crystal & space group & case & functional & magnetic moment per atom [μB/atom] \\
\hline
V$_3$Mn$_3$O$_8$ & #166 & - & DFT (r2SCAN) & 1.43 \\
MnRh3Pd3P4 & Amm2 & - & DFT-PBE & 0.00 \\
CoRu$_2$ & #164 & lattice parameters set to CoAl$_2$ values & DFT (r2SCAN) & 0.83 \\
HfMn$_6$Sn$_6$ & #191 & collinear AFM, moments changing sign from one (0001) plane to the next & DFT-PBEsol & 0.00 \\